{"formula": "CdZnS2", "sg": "Pmc21", "case": "Pr on Cd's site, in the growth that favours it most", "xc": "r2SCAN with HSE06 band edges", "defect formation energy E^f for a mid-gap Fermi level [eV]": 0.78}
{"formula": "CdSe2Zn", "sg": "P3m1, trigonal", "case": "vacancy on the selenium sublattice (V_Se), Wyckoff 1b, x = 1/3, y = 2/3, z = 0.85, at the chemical potential limit most favourable to the defect", "xc": "r2SCAN+rVV10 with HSE06 band edges", "remark": "further charges may be stable", "defect formation energy E^f for a mid-gap Fermi level [eV]": 0.60}
{"formula": "Ag2Al2S3Te", "sg": "C2, monoclinic", "case": "vacancy on the aluminum sublattice (V_Al), growth conditions giving the lowest defect formation energy", "xc": "r2SCAN with HSE06 band edges", "defect formation energy E^f for a mid-gap Fermi level [eV]": 2.68}
{"formula": "yttrium pentaphosphide (YP5)", "sg": "P2_1/m, monoclinic", "case": "phosphorus-site arsenic (As_P), 2e site, x = 0.28, y = 0.25, z = 0.89, in the growth limit that most favours the defect", "xc": "r2SCAN with HSE06 band edges", "defect formation energy E^f for a mid-gap Fermi level [eV]": 0.10}